Simulation summary

Within r2SCAN on r2SCAN+rVV10 geometries, a free-standing (010) slab of antipolar orthorhombic (Pbca) Hf$_{0.5}$Zr$_{0.5}$O$_2$ with 4 cation layers (indexed on a 10.0 × 5.2 × 5.1 Å cell, Hf and Zr in alternate planes, bare) (remark: not checked against measurements; it may have no barrier to the lower form; only metastable) is found to have an E$_{surf}$ (mean of both faces) of 1.79 J/m2, an energy with respect to the bulk monoclinic (P21/c) phase of 749.0 meV per cation and a magnitude of the vacuum potential step across the slab of 0.01 eV.
a vacuum-separated HfO$_2$ (100) slab containing 4 cation planes and constructed from the non-centrosymmetric orthorhombic structure (space group Pca2_1) (polar axis c, with 2 H2O taken up on each face per 25 Å² cell) was studied in r2SCAN+rVV10 (remark: this method missed its lab check), where its E$_{surf}$ (mean of both faces, relative to the crystal and free H2O at 0 K) equals -0.05 J/m2.
a free-standing (110)-cut membrane of rutile-structured GeO$_2$ (P42/mnm) comprising 4 cationic layers (2×1 cell, with 2 HCl taken up on each face per 36 Å² cell) was studied in PBEsol on r2SCAN+rVV10 geometries (remark: not checked against measurements), where its E$_{surf}$ (mean of both faces, relative to the crystal and free HCl at 0 K) equals -0.03 J/m2, its excess energy over bulk rutile (space group P42/mnm) and isolated HCl at 0 K equals -7.6 meV per cation and its ΔE per adsorbed HCl with respect to the clean film (negative when adsorption is favored) equals -1.147 eV.
a free-standing (211) slab of antipolar orthorhombic (Pbca) ZrO$_2$ with 5 cation layers (indexed on a 10.1 × 5.3 × 5.1 Å cell, at +1.5% biaxial strain, bare) was studied in LDA on r2SCAN+rVV10 geometries (remark: not checked against measurements; it may have no barrier to the lower form; only metastable), where its E$_{surf}$ (mean of both faces, relative to the equally strained crystal) equals 1.49 J/m2, its formation energy from unstrained monoclinic (P21/c) bulk equals 502.1 meV per cation and its magnitude of the vacuum potential step across the slab equals 0.00 eV.
free-standing SnO$_2$(001) (α-PbO$_2$-type parent phase, Pbcn, No. 60, thickness of 6 cation layers) (indexed on a 4.7 × 5.7 × 5.2 Å cell, 2×1 cell, with 3 HF taken up on each face per 54 Å² cell) was studied in LDA on r2SCAN+rVV10 geometries (remark: not checked against measurements), where its E$_{surf}$ (mean of both faces, relative to the crystal and free HF at 0 K) equals -0.25 J/m2, its excess energy over bulk rutile (space group P42/mnm) and isolated HF at 0 K equals -34.8 meV per cation, its E$_{rel}$ of the parent bulk (ref. bulk rutile, P42/mnm) equals 36.8 meV per cation and its ΔE per adsorbed HF with respect to the clean film (negative when adsorption is favored) equals -2.278 eV.
Within LDA on rescaled PBEsol geometries, the (5 -1 1) surface of Pt (platinum) (space group Fm-3m) (unreconstructed, vicinal to (100)) (remark: not checked against measurements) is found to have an E$_{surf}$ of 2.37 J/m2.
Within DFT-PBEsol, the (0 1 -1 10) surface of Co (cobalt) (space group P6$_3$/mmc) (unreconstructed, vicinal to (0001)) (remark: not checked against measurements) is found to have an E$_{surf}$ of 2.77 J/m2.
a free-standing brookite TiO$_2$(111) slab with 4 cation layers (indexed on a 9.2 × 5.4 × 5.1 Å cell, with 4 HF taken up on each face per 74 Å² cell) was studied in one-shot HSE06 on r2SCAN+rVV10 orbitals and geometries (remark: not checked against measurements), where its E$_{surf}$ (mean of both faces, relative to the crystal and free HF at 0 K) equals -0.36 J/m2 and its ΔE per adsorbed HF with respect to the clean film (negative when adsorption is favored) equals -1.421 eV.